Calculated properties

We ran vdW-DF-C09 on an ultrathin sheet of rhombohedral LaBr₂ (lanthanum(II) bromide) in R3m (thickness of 4 layers) and found that its E_vac − EF is 4.18 eV.